DFT results

[DFT (r2SCAN)] Al2O3 (aluminum oxide) [No. 167], (01-12) cleavage through a layer of interstitial H, corundum-type structure, 2.05 H per nm² or 1 per 2 primitive cells of the plane, neutral cell, cut between atomic planes 1.35 Å apart, with O outermost on both sides (remark: not checked against measurements; may depend on the slab's thickness): E_seg per H atom (bulk → relaxed cleavage surface, negative values weaken cohesion) = -2.09 eV, relaxed (W_sep − W_sep,pure)/W_sep,pure = -17.4 %, relaxed W_sep (total for the two surfaces) = 3.25 J m⁻²